Simulation summary

Q: What does hybrid DFT (HSE06) give for monoclinic ordered Ti₂Te₂.₅S₀.₅ (C2/m)?
A: The calculated energy band gap is 0.0 eV.